1. monoclinic CaAgScS₃ in P2₁/m, magnesium-on-scandium substitution, defect formation energy minimized over growth conditions: r2SCAN with HSE06 band edges (remark: further charges may be stable) formation energy with Fermi level at valence band top (charge -1) 0.48 eV